Calculated properties

At the DD-r2SCAN level, As on Ge's site next to Si on Ge's site in rutile GeO2 (space group P42/mnm) (in its lowest form at each charge) (remark: not checked against measurements) shows a lowest of the three principal elastic dipole components, charge +1, Fermi level pinned to the VBM (positive = lattice dilation) of -13.3 eV, an intermediate principal value of the force dipole tensor (elastic dipole, positive for dilation of the crystal) in the +1 charge state, EF at the valence band top of -10.7 eV and a maximum principal elastic dipole, charge +1, EF − E_VBM = 0 (positive for expansion) of -5.1 eV.